Simulation summary

[r2SCAN] Pd3Pt (I4/mmm): site moments (Pt) = 0.56 μB
[r2SCAN] Rh4Ir (I4/m): states at the Fermi level = 1.20 per eV per atom
[r2SCAN] monoclinic Pd₅RhSc₄ (C2/m): nearest neighbours (Sc–Pd) = 2.66 Å, nearest neighbours (Sc–Rh) = 2.66 Å, nearest neighbours (Rh–Pd) = 2.81 Å
[r2SCAN] TaFeRh2 (P4/mmm): electrons per atom (filled shells, Ta 5d) = 3.8, band centre from the Fermi level (filled shells, Ta 5d) = -3.31 eV, electrons per atom (filled shells, Fe 3d) = 6.6, band centre from the Fermi level (filled shells, Fe 3d) = -2.82 eV, electrons per atom (filled shells, Rh 4d) = 8.3, band centre from the Fermi level (filled shells, Rh 4d) = -3.11 eV
[r2SCAN] orthorhombic HfRhZr (Cmcm): electrons per atom (filled shells, Hf 5d) = 2.9, band centre from the Fermi level (filled shells, Hf 5d) = -1.95 eV, electrons per atom (filled shells, Zr 4d) = 3.1, band centre from the Fermi level (filled shells, Zr 4d) = -1.90 eV, electrons per atom (filled shells, Rh 4d) = 8.3, band centre from the Fermi level (filled shells, Rh 4d) = -3.10 eV
[r2SCAN+rVV10] GaAl2Te3 (C2/m): electrons per atom (filled shells, Ga 4s) = 1.2, band centre from the valence band top (filled shells, Ga 4s) = -6.48 eV, electrons per atom (filled shells, Ga 4p) = 1.9, electrons per atom (filled shells, Al 3p) = 1.9, electrons per atom (filled shells, Te 5s) = 1.7, band centre from the valence band top (filled shells, Te 5s) = -11.08 eV
[r2SCAN+rVV10] tetragonal BeCl₅Fr₃ (I4/mcm): volume = 33 Å³/atom
[r2SCAN] triclinic FeLa₄Si (P1̄): nearest neighbours (Fe–Fe) = 2.29 Å, nearest neighbours (La–Fe) = 2.75 Å, nearest neighbours (La–Si) = 3.12 Å
[r2SCAN] RbPuF6 (R-3): hole mass (in the ab plane) = 49 m_e
[r2SCAN] Zr6C3N2 (C2/m): elastic constant (C11) = 396 GPa, elastic constant (C12) = 106 GPa, elastic constant (C13) = 108 GPa, elastic constant (C22) = 399 GPa, elastic constant (C23) = 110 GPa, elastic constant (C33) = 393 GPa
[r2SCAN] orthorhombic Mo₅Nb₆Ti (Cmmm): absorption of a small sphere in water (400 to 700 nm) = 12 μm²/μm³, absorption of a small sphere in water (700 to 1350 nm) = 3.9 μm²/μm³
[r2SCAN+rVV10] monoclinic ordered Ca₃Sb₁.₅P₀.₅ (P2₁/c): mean electron effective mass = 0.98 m_e